According to AK13, ordered In0.2Ga0.6Al0.2As (space group R3m, no. 160) has a hole mass (harmonic mean over directions) of 0.243 m_e.
At the rev-vdW-DF2 level, V2Sn (space group I4/mmm, no. 139) (+2% biaxial strain in the (100) plane) shows a density of states within about 0.2 eV of the Fermi level of 0.659 states/eV per atom, a mean Fermi velocity of 3.281 10⁵ m/s, an energy relative to the unstrained cell of 8.662 meV/atom and a mean in-plane stress, positive in tension of 4.480 GPa.
According to HSE06, ordered CeZnAl2Si0.5Ge0.5 (space group Amm2, no. 38) has a calculated band gap of 0.00 eV.
According to PBEsol, Ca3BeN2O (space group P4/mmm, no. 123) has a hole mass (harmonic mean over directions) of 0.699 m_e, a shear modulus (Hill average) of 49.96 GPa, a Young's modulus (Hill average) of 128.2 GPa, an elastic constant C11 of 190.0 GPa and an elastic constant C12 of 44.70 GPa.
According to GFN1-xTB (tight binding), AgBrCl (space group P21/m) (remark: doubtful: it relaxed to a cell whose proportions differ from the given one's by over 8%) has a bulk modulus of 27 GPa.
At the mBEEF level, LaAuGaAl2 (space group Imm2) shows a density of states within about 0.2 eV of the Fermi level of 0.252 states/eV per atom.
According to PBEsol, Ca2CuZnO4 (space group P4/mmm, no. 123) has a volume of 14.4 Å³ per atom.
According to LDA, Sb5AlN3P3 (space group P3m1, no. 156) (remark: doubtful: it includes the strain energy of another functional's geometry) has an energy of formation of 0.22 eV per atom.
According to r2SCAN, CaYC4 (space group Cmmm) (+3% uniaxial strain along [001], other dimensions held) has a mean distance to the nearest neighbour of 1.679 Å, a shortest distance from Y to its first shell of neighbours of 2.489 Å and a longest distance from Y to its first shell of neighbours of 2.792 Å.
At the r2SCAN level, Al3Tl2P3S3 (space group Pm, no. 6) shows a calculated band gap of 1.39 eV.
According to r2SCAN, MgSnO3 (magnesium metastannate) (space group P21/m, no. 11) has a volume of 13.1 Å³ per atom.
At the r2SCAN+SOC level, CaYPt2 (space group P4/mmm, no. 123) shows an energy of formation of -1.10 eV per atom.
At the rMS-RPBEl level, HfSeTe (space group P3m1, no. 156) (at 1.5 GPa) shows a density of states within about 0.2 eV of the Fermi level of 0.180 states/eV per atom and a mean Fermi velocity of 3.618 10⁵ m/s.
At the r2SCAN level, ordered ZnGe0.5Si0.5N2 (space group I-42m, no. 121) (-3% uniaxial strain along [001]) shows a mean transverse strain of 1.011 %.
According to LDA, RuPt (space group P4/nmm, no. 129) has a volume of 14.0 Å³ per atom.
At the MACE-MPA-0 (machine-learned potential) level, Sc2AuO2 (space group I4/mmm, no. 139) (remark: doubtful: it relaxed to a cell whose proportions differ from the given one's by over 8%) shows a bulk modulus of 75 GPa.
At the PET-OMat-S (machine-learned potential) level, Nb3VFe4Sb4 (space group P-43m, no. 215) shows a volume of 17.4 Å³ per atom.
At the HSE06 level, YAg2Al (space group P63/mmc) (on the lattice of YPd2Al) shows a density of states within about 0.2 eV of the Fermi level of 0.480 states/eV per atom.
According to HSE06, InTe (indium monotelluride) (space group Fm-3m, no. 225) (-1.2% biaxial strain in the (111) plane) (remark: doubtful: the k-mesh, or the interpolation on it, may be too coarse) has a density of states within about 0.2 eV of the Fermi level of 0.450 states/eV per atom and a mean Fermi velocity of 9.990 10⁵ m/s.
At the PBEsol level, MgAs2 (space group I4122, no. 98) (remark: without LO-TO splitting) shows a top optical phonon of 295 cm⁻¹.
According to PET-OMat-S (machine-learned potential), NaZnBi (space group P63mc, no. 186) has a shear modulus (Hill average) of 18.07 GPa, a Young's modulus (Hill average) of 45.70 GPa, an elastic constant C11 of 58.76 GPa, an elastic constant C12 of 26.49 GPa, an elastic constant C13 of 18.79 GPa and an elastic constant C33 of 48.32 GPa.
When unstrained Mg2SiO4 (forsterite, Pnma) is measured, the band gap is 8.7 eV (300 K, normal-incidence specular reflectance). At the HSE06 level, Mg2SiO4 (magnesium orthosilicate) (space group Cmc21, no. 36) (+2.4% biaxial strain in the (001) plane) shows a calculated band gap of 6.26 eV.
According to HSE06, VRuGa (space group I4mm) has an energy of formation of -0.47 eV per atom.
At the PET-OMAD-S (machine-learned potential) level, Hf3Zr3As3PN2 (space group Cm, no. 8) shows an energy of formation of -1.36 eV per atom.
According to PBEsol+DMFT, MnRe3Ga4Si4 (space group I4mm) (-1.5% uniaxial strain along [110]) has a largest lasting moment of a d shell in the paramagnet of 0.114 μB, a largest instantaneous moment of a d shell of 1.757 μB and a mass enhancement of the quasiparticles of 1.087.
According to PET-MAD-S 1.6 (machine-learned potential), ordered Zn0.2Hg0.8Se0.4Te0.6 (space group I-4m2, no. 119) has an elastic constant C44 of 22.05 GPa, a Poisson's ratio (Hill average) of 0.345, a longitudinal speed of sound in a polycrystal of 2.924 km/s, a transverse speed of sound in a polycrystal of 1.421 km/s and an elastic Debye temperature of 150.2 K.
At the PET-MAD-S 1.6 (machine-learned potential) level, ScPt5Si (space group P4/mmm) shows a shear modulus (Hill average) of 79.06 GPa, a Young's modulus (Hill average) of 207.6 GPa, an elastic constant C11 of 281.5 GPa, an elastic constant C12 of 156.9 GPa, an elastic constant C13 of 123.5 GPa and an elastic constant C33 of 296.1 GPa.
At the r2SCAN level, CsKCa2As2 (space group P4mm) shows a volume of 35.5 Å³ per atom.
At the LDA level, ordered Sc0.25In0.375Ga0.375N (space group P3m1, no. 156) shows a hole mass (harmonic mean over directions) of 0.398 m_e.
At the PBE0 level, Sr2Ag2SeTeF2 (space group P4mm) shows an elastic constant C33 of 64.81 GPa, an elastic constant C44 of 29.11 GPa, a Poisson's ratio (Hill average) of 0.290, a longitudinal speed of sound in a polycrystal of 3.754 km/s, a transverse speed of sound in a polycrystal of 2.042 km/s and an elastic Debye temperature of 243.5 K.
According to rVV10, VSn2Se4Te2 (space group C2/m, no. 12) (on the lattice of VPt2Se4Te2) has a net moment of 0.17 μB per atom.
According to LDA, CaPdTe (space group I41md) has a calculated band gap of 0.00 eV.